DFT results

Q: What does r²SCAN+rVV10 give for the (001) surface of Ni2SeTe2 [P-1] (9.9 Å film)?
A: The electronic density of states near the Fermi level (within about 0.2 eV) is 0.612 states/eV per atom.

Q: What does DFT-LDA give for Hf substituting for Sc (Hf<sub>Sc</sub>) (site 1 of 2) in Sc<sub>8</sub>CuC<sub>4</sub> (scandium copper carbide) [P-1] (1 in every 16 substituted)?
A: The electronic density of states near the Fermi level (within about 0.4 eV) is 0.847 states/eV per atom.

Q: What does GAM give for the (10-11) face of intermetallic TaPd<sub>3</sub> [P6<sub>3</sub>/mmc] (film thickness 13.2 Å)?
A: The E<sub>vac</sub> − E<sub>F</sub> is 4.05 eV.

Q: What does r²SCAN+SOC give for intermetallic Rh<sub>2</sub>In<sub>2</sub>Sn [P4/mbm] (remark: doubtful: it includes the strain energy of another functional's geometry)?
A: The ΔE<sub>f</sub> is -0.35 eV per atom.